Calculated properties

Q: What does r2SCAN give for wurtzite-structure GaN ((0001) film, ε_xx = ε_yy = +1%) (remark: the same calculation in r2SCAN+rVV10 missed its lab check)?
A: The optical permittivity perpendicular to c is 5.46 and the optical permittivity along c is 5.54.

Task: estimate the LDA result for wurtzite GaN doped with Sc (33.3% of all cation sites), with the dopants restricted to alternating c-planes (unstrained Ga₃₂Sc₁₆N₄₈ supercell) (remark: the same calculation in r2SCAN+rVV10 missed its lab check).
Answer: optical permittivity perpendicular to c 6.28 and optical permittivity along c 6.28

Q: What does r2SCAN+rVV10 give for AlN (wurtzite), Ca content 8.33% and Si content 8.33% of cation sites ((0001) film, -1% biaxial strain, one Al₄₀Ca₄Si₄N₄₈ SQS) (remark: this method missed its lab check)?
A: The optical permittivity perpendicular to c is 4.33 and the optical permittivity along c is 4.53.

Q: What does PBEsol give for Y-substituted wurtzite AlN (33.3% cation-site substitution) ((0001) film, -2% biaxial strain, one Al₃₂Y₁₆N₄₈ SQS) (remark: the same calculation in r2SCAN+rVV10 missed its lab check)?
A: The optical permittivity perpendicular to c is 5.69 and the optical permittivity along c is 5.78.

Task: estimate the r2SCAN+rVV10 result for Y-substituted wurtzite Al₀.₇₅Sc₀.₂₅N (16.7% cation-site substitution) ((0001) film, -3% biaxial strain, one Al₂₈Sc₁₂Y₈N₄₈ SQS) (remark: this method missed its lab check).
Answer: optical permittivity perpendicular to c 5.25 and optical permittivity along c 5.39

Q: What does r2SCAN give for wurtzite-structure AlN ((0001) film, ε_xx = ε_yy = -2%) (remark: the same calculation in r2SCAN+rVV10 missed its lab check)?
A: The optical permittivity perpendicular to c is 4.13 and the optical permittivity along c is 4.37.

Task: estimate the r2SCAN+rVV10 result for wurtzite Al0.83Sc0.17N with Y on 2.08% of the cation sites (stress-free, one quasi-random Al39Sc8YN48 cell) (remark: this method missed its lab check).
Answer: optical permittivity perpendicular to c 4.67 and optical permittivity along c 4.86

Q: What does r2SCAN give for wurtzite Zn₀.₆₇Mg₀.₃₃O with Li on 4.17% of the cation sites and compensating vacancies on 2.08% of the O sites (unstressed, disorder represented by a single Zn₃₀Mg₁₆Li₂O₄₇ quasirandom cell) (remark: the same calculation in r2SCAN+rVV10 missed its lab check)?
A: The optical permittivity perpendicular to c is 3.56 and the optical permittivity along c is 3.63.

Q: What does r2SCAN+rVV10 give for Y-substituted wurtzite AlN (16.7% cation-site substitution) ((0001) film, -1% biaxial strain, one Al₄₀Y₈N₄₈ SQS) (remark: this method missed its lab check)?
A: The optical permittivity perpendicular to c is 4.71 and the optical permittivity along c is 4.86.

Q: What does PBEsol give for Mg-substituted wurtzite ZnO (66.7% cation-site substitution) ((0001) film, +1% biaxial strain, one Mg₃₂Zn₁₆O₄₈ SQS) (remark: the same calculation in r2SCAN+rVV10 missed its lab check)?
A: The optical permittivity perpendicular to c is 3.49 and the optical permittivity along c is 3.58.

Task: estimate the PBEsol result for Y-substituted wurtzite GaN (33.3% cation-site substitution) ((0001) film, -3% biaxial strain, one Ga₃₂Y₁₆N₄₈ SQS) (remark: the same calculation in r2SCAN+rVV10 missed its lab check).
Answer: optical permittivity perpendicular to c 6.53 and optical permittivity along c 6.65

Q: What does PBEsol give for wurtzite Al0.67Sc0.33N with Zn on 4.17% of the cation sites and Ti on 4.17% of the cation sites (stress-free, one quasi-random Al28Sc16Ti2Zn2N48 cell) (remark: the same calculation in r2SCAN+rVV10 missed its lab check)?
A: The optical permittivity perpendicular to c is 5.67 and the optical permittivity along c is 6.09.

Task: estimate the r2SCAN+rVV10 result for Mg-substituted wurtzite ZnO (50% cation-site substitution) ((0001) film, +3% biaxial strain, one Zn₂₄Mg₂₄O₄₈ SQS) (remark: this method missed its lab check).
Answer: optical permittivity perpendicular to c 3.44 and optical permittivity along c 3.51

Q: What does r2SCAN+rVV10 give for wurtzite AlN with Ca on 16.7% of the cation sites and Si on 16.7% of the cation sites ((0001) film at -1% biaxial strain, one quasi-random Al32Ca8Si8N48 cell) (remark: this method missed its lab check)?
A: The optical permittivity perpendicular to c is 4.47 and the optical permittivity along c is 4.62.

Q: What does LDA give for Y-substituted wurtzite AlN (16.7% cation-site substitution) (unstressed, disorder represented by a single Al₄₀Y₈N₄₈ quasirandom cell) (remark: the same calculation in r2SCAN+rVV10 missed its lab check)?
A: The optical permittivity perpendicular to c is 5.07 and the optical permittivity along c is 5.22.

Task: estimate the HSE06 result for Be-substituted wurtzite ZnO (50% cation-site substitution) (unstressed, disorder represented by a single Zn₂₄Be₂₄O₄₈ quasirandom cell) (remark: the same calculation in r2SCAN+rVV10 missed its lab check).
Answer: optical permittivity perpendicular to c 3.35 and optical permittivity along c 3.42

Q: What does LDA give for wurtzite AlN with germanium substituted on 18.8% of cation sites and a compensating cation-vacancy concentration of 6.25% of cation sites (unstressed, disorder represented by a single Al₃₆Ge₉N₄₈ quasirandom cell) (remark: the same calculation in r2SCAN+rVV10 missed its lab check)?
A: The optical permittivity perpendicular to c is 4.69 and the optical permittivity along c is 4.87.

Q: What does r2SCAN+rVV10 give for hexagonal wurtzite GaN with a cation-site Be fraction of 8.33% and an anion-site O fraction of 8.33% (unstressed, disorder represented by a single Ga₄₄Be₄N₄₄O₄ quasirandom cell) (remark: this method missed its lab check)?
A: The optical permittivity perpendicular to c is 5.17 and the optical permittivity along c is 5.32.

Q: What does HSE06 give for AlN (wurtzite), Mg content 37.5% and W content 12.5% of cation sites (unstressed, disorder represented by a single Al₂₄Mg₁₈W₆N₄₈ quasirandom cell) (remark: the same calculation in r2SCAN+rVV10 missed its lab check)?
A: The optical permittivity perpendicular to c is 4.95 and the optical permittivity along c is 5.34.

Q: What does PBEsol give for Sb-substituted wurtzite GaN (4.17% cation-site substitution) (unstressed, disorder represented by a single Ga₄₆Sb₂N₄₈ quasirandom cell) (remark: the same calculation in r2SCAN+rVV10 missed its lab check)?
A: The optical permittivity perpendicular to c is 6.35 and the optical permittivity along c is 6.60.

Q: What does r2SCAN give for Sc-substituted wurtzite AlN (33.3% cation-site substitution) ((0001) film, 0% biaxial strain, one Al₃₂Sc₁₆N₄₈ SQS) (remark: the same calculation in r2SCAN+rVV10 missed its lab check)?
A: The optical permittivity perpendicular to c is 4.95 and the optical permittivity along c is 5.19.

Task: estimate the r2SCAN result for the wurtzite polymorph of Al₀.₇₅Sc₀.₂₅N with P substituting for 8.33 of every 100 anions (unstressed, disorder represented by a single Al₃₆Sc₁₂P₄N₄₄ quasirandom cell) (remark: the same calculation in r2SCAN+rVV10 missed its lab check).
Answer: optical permittivity perpendicular to c 5.27 and optical permittivity along c 5.68

Task: estimate the r2SCAN+rVV10 result for GaN (wurtzite), Be content 25% and Hf content 25% of cation sites (unstressed, disorder represented by a single Ga₂₄Be₁₂Hf₁₂N₄₈ quasirandom cell) (remark: this method missed its lab check).
Answer: optical permittivity perpendicular to c 5.86 and optical permittivity along c 6.05

Task: estimate the HSE06 result for hexagonal wurtzite AlN with a cation-site Ti fraction of 8.33% and an anion-site C fraction of 8.33% (unstressed, disorder represented by a single Al₄₄Ti₄C₄N₄₄ quasirandom cell) (remark: the same calculation in r2SCAN+rVV10 missed its lab check).
Answer: optical permittivity perpendicular to c 4.57 and optical permittivity along c 4.88